First-principles data

| formula | symmetry | case | method | remark | energy relative to the unstrained cell [meV/atom] |
|---|---|---|---|---|---|
| Ta5Nb | P2/m | -1.2% uniaxial strain along [001] | revPBE | doubtful: it includes the strain energy of another functional's geometry | 5.827 |